DFT results

Formula; Symmetry; Theory; Result
Pt5Cu; Amm2; DFT-HSE06; average DOS within approximately ±0.4 eV of the Fermi level 1.071 states/eV per atom
TiCrN2; P4/mmm; DFT-HSE06; "average DOS within approximately ±0.4 eV of the Fermi level 0.221 states/eV per atom; spin polarization near the Fermi level -28.20 %; largest local magnetic moment (spin contribution) 2.356 μB"
CaAg5; F-43m; TPSS; average DOS within approximately ±0.4 eV of the Fermi level 0.407 states/eV per atom
MgAgZn4Al6; C2/m; revTPSS; average DOS within approximately ±0.4 eV of the Fermi level 0.321 states/eV per atom